tetragonal K2TlVSe4 (I-42m), +2% [001] uniaxial strain, lateral dimensions fixed; GGA-PBEsol; energy relative to the unstrained cell: 2.044 meV/atom; uniaxial stress, positive in tension: 1.091 GPa
VRh (P4/mmm); r²SCAN; lowest optical phonon at the zone centre (negative if imaginary): 175.7 cm⁻¹
tetragonal IrCu3 (I4/mmm); r²SCAN; resistivity from phonons at 300 K (in the basal plane): 16.74 μΩ cm; resistivity from phonons at 300 K (along c): 32.01 μΩ cm; electron-phonon coupling constant λ: 0.208; electrons' mean free path at 300 K: 8.049 nm
Ga3AlN2P2 (P3m1), +1.5% uniaxial strain along [11-20]; GGA-PBEsol (remark: doubtful); electron-phonon coupling constant λ: 0.176; electrons' mean free path at 300 K: 24.11 nm